Task: estimate the r²SCAN result for Ca4Mg3In [Im-3m, cubic].
Answer: ΔEf -0.22 eV per atom

Task: estimate the r²SCAN result for ScFeCo2 [Fm-3m, cubic].
Answer: calculated band gap 0.00 eV

Task: estimate the r2SCAN+U result for HeCoF3 [I4_1/amd, tetragonal].
Answer: ρ_calc 3.00 g cm⁻³ and formation energy ΔEcp relative to the most competing phases 38 meV atom⁻¹

Task: estimate the r2SCAN+rVV10 result for chalcopyrite cadmium silicon arsenide.
Answer: net magnetization 0.00 μ_B/atom